Computed values

Neutral antisite Cd on the Zn sublattice (site 2 of 2) in Cd1 Mg3 Se6 Zn2 [Cm] (36-atom cell) was studied in DFT (r2SCAN), where its mean outward shift of the defect site's first shell of neighbours equals 0.156 Å and its largest shift of a host atom equals 0.168 Å.
Se-site Sb (site 4 of 8) in Hf2 Se8 Ti1 Zr1 [P1] (1 in 16) was studied in rVV10 (remark: doubtful: it relaxed to a cell whose proportions differ from the given one's by over 8%), where its substitution energy equals 2.28 eV.
the Ag1 In1 Te2 (11-20) surface [P3m1] (6.8 Å film) was studied in DFT (LDA), where its ionization energy equals 5.32 eV.
The (010) surface of Co2Pt2Cu [Imm2] (5.4 Å film) was studied in HISS, where its net moment equals 0.96 μB/atom.
A neutral H interstitial in Mg2CdZnO4 [Cm] (32-atom cell, from the pure elements) was studied in DFT (r2SCAN), where its defect formation energy equals 1.19 eV.
Within DFT-PBEsol, a thin (11-20)-oriented layer of Au2 Ga2 Sc1 Y1 (about 9 Å thick) is found to have a density of states within about 0.2 eV of the Fermi level of 0.627 states/eV per atom.
Within CAM-B3LYP, Se substituting for Br (4-fold site) in Cs2Li3Br5 [C2/m] (1 in 15) (remark: doubtful) is found to have a calculated widest gap near the Fermi level of 5.071 eV.
Within DFT-PBEsol, Ga1 In1 Se3 [Cc] is found to have a bulk modulus of 29 GPa.